DFT results

crystal & system & functional & remark & result \\
\hline
Al(C$_2$H$_5$)Cl* dissociation into AlCl* and C$_2$H$_5$* on the Al/Co-terminated CoAl(110) surface & - & harmonic transition-state theory on rev-vdW-DF2 & this method missed its lab check on barriers & log10 of the forward rate coefficient in s⁻¹ at 200 °C 8.2; log10 of the forward rate coefficient in s⁻¹ at 300 °C 8.8; log10 of the forward rate coefficient in s⁻¹ at 400 °C 9.2; 300 °C reverse rate constant per site at unit coverages, log10(k/s⁻¹) 7.5 \\
the reaction AlH* → Al* + H* on Al/Sc-terminated Al3Sc(111) & - & harmonic transition-state theory on r2SCAN+rVV10//rev-vdW-DF2 & the same calculation in rev-vdW-DF2 missed its lab check on barriers & log10 of the forward rate coefficient in s⁻¹ at 200 °C 8.9; log10 of the forward rate coefficient in s⁻¹ at 300 °C 9.6; log10 of the forward rate coefficient in s⁻¹ at 400 °C 10.1; 300 °C reverse rate constant per site at unit coverages, log10(k/s⁻¹) 7.4 \\
N(CH$_3$)$_2$ ligand loss from Ta(N(CH$_3$)$_2$)(NH$_2$)* to give Ta(NH$_2$)* and N(CH$_3$)$_2$* on the N-terminated ε-TaN(10$\bar{1}$1) surface & - & harmonic transition-state theory on optB88-vdW//rev-vdW-DF2 & the same calculation in rev-vdW-DF2 missed its lab check on barriers & log10 of the forward rate coefficient in s⁻¹ at 200 °C 1.3; log10 of the forward rate coefficient in s⁻¹ at 300 °C 3.4; log10 of the forward rate coefficient in s⁻¹ at 400 °C 4.8; 300 °C reverse rate constant per site at unit coverages, log10(k/s⁻¹) 4.6 \\
the reaction CH3CH* → CH2CH* + H* on Ru(10-15) & - & harmonic transition-state theory on optB88-vdW//rev-vdW-DF2 & the same calculation in rev-vdW-DF2 missed its lab check on barriers & log10 of the forward rate coefficient in s⁻¹ at 200 °C 9.8; log10 of the forward rate coefficient in s⁻¹ at 300 °C 10.2; log10 of the forward rate coefficient in s⁻¹ at 400 °C 10.5; 300 °C reverse rate constant per site at unit coverages, log10(k/s⁻¹) 7.9 \\
the reaction SiFN(CH3)2* → SiN(CH3)2* + F* on Si-terminated tetragonal MoSi2(112) & - & harmonic transition-state theory on RPBE//rev-vdW-DF2 & the surface itself rearranges & log10 of the forward rate coefficient in s⁻¹ at 200 °C 5.9; log10 of the forward rate coefficient in s⁻¹ at 300 °C 7.3; log10 of the forward rate coefficient in s⁻¹ at 400 °C 8.3 \\
scission of surface-bound Mo(C$_2$H$_5$)F$_4$ into surface-bound MoF$_4$ and C$_2$H$_5$ on Mo(110) & - & harmonic transition-state theory on r2SCAN+rVV10//rev-vdW-DF2 & the same calculation in rev-vdW-DF2 missed its lab check on barriers; DFT didn't follow the whole path & log10 of the forward rate coefficient in s⁻¹ at 200 °C 10.7; log10 of the forward rate coefficient in s⁻¹ at 300 °C 11.1; log10 of the forward rate coefficient in s⁻¹ at 400 °C 11.5; 300 °C reverse rate constant per site at unit coverages, log10(k/s⁻¹) 3.7 \\
the reaction Rh(EtCp)(CO)2* → Rh(cyclo[C(CHCH3)CHCHCHCH])(CO)2* + H* on Rh(111) & - & harmonic transition-state theory on rev-vdW-DF2 & this method missed its lab check on barriers; it probably has a faster way to split & log10 of the forward rate coefficient in s⁻¹ at 200 °C 8.9; log10 of the forward rate coefficient in s⁻¹ at 300 °C 9.6; log10 of the forward rate coefficient in s⁻¹ at 400 °C 10.1; log10 of the reaction probability per gas-surface collision at 300 °C 0.0 \\
*CH$_3$CCH$_2$ → *CH$_2$CCH$_2$ + *H on NiSi$_2$(111) (Si-terminated) & - & harmonic transition-state theory on RPBE//rev-vdW-DF2 & - & log10 of the forward rate coefficient in s⁻¹ at 200 °C 0.7; log10 of the forward rate coefficient in s⁻¹ at 300 °C 2.6; log10 of the forward rate coefficient in s⁻¹ at 400 °C 4.0; 300 °C reverse rate constant per site at unit coverages, log10(k/s⁻¹) 5.5 \\
the reaction TiCpCl3* + AlCl2* → TiCpCl2* + AlCl3* on Al-terminated Al3Ti(110) & - & harmonic transition-state theory on optB88-vdW//rev-vdW-DF2 & the same calculation in rev-vdW-DF2 missed its lab check on barriers; the path may rise further; only an estimate, as no saddle converged & log10(k$_f$/s⁻¹) at 200 °C, per site at unit coverages 11.0; log10(k$_f$/s⁻¹) at 300 °C, per site at unit coverages 11.2; log10(k$_f$/s⁻¹) at 400 °C, per site at unit coverages 11.4; 300 °C reverse rate constant per site at unit coverages, log10(k/s⁻¹) 4.1 \\
reaction Ir(cod)* → Ir* + cod* on Ir(111) & cod: 1,5-cyclooctadiene & harmonic transition-state theory on r2SCAN+rVV10//rev-vdW-DF2 & the same calculation in rev-vdW-DF2 missed its lab check on barriers; only an estimate, as no saddle converged & log10 of the forward rate coefficient in s⁻¹ at 200 °C -15.1; log10 of the forward rate coefficient in s⁻¹ at 300 °C -10.0; log10 of the forward rate coefficient in s⁻¹ at 400 °C -6.4; 300 °C reverse rate constant per site at unit coverages, log10(k/s⁻¹) 2.2 \\
SiHCl$_2$(a) → SiHCl(a) + Cl(a) on CoSi$_2$(110)-Co/Si & - & harmonic transition-state theory on optB88-vdW//rev-vdW-DF2 & the same calculation in rev-vdW-DF2 missed its lab check on barriers & log10 of the forward rate coefficient in s⁻¹ at 200 °C 9.8; log10 of the forward rate coefficient in s⁻¹ at 300 °C 10.4; log10 of the forward rate coefficient in s⁻¹ at 400 °C 10.8; 300 °C reverse rate constant per site at unit coverages, log10(k/s⁻¹) 10.1 \\
C$_2$H$_5$(a) → CH$_3$CH(a) + H(a) on IrAl(110)-Al/Ir & - & harmonic transition-state theory on r2SCAN+rVV10//rev-vdW-DF2 & the same calculation in rev-vdW-DF2 missed its lab check on barriers & log10 of the forward rate coefficient in s⁻¹ at 200 °C 9.7; log10 of the forward rate coefficient in s⁻¹ at 300 °C 10.2; log10 of the forward rate coefficient in s⁻¹ at 400 °C 10.6; 300 °C reverse rate constant per site at unit coverages, log10(k/s⁻¹) 7.4 \\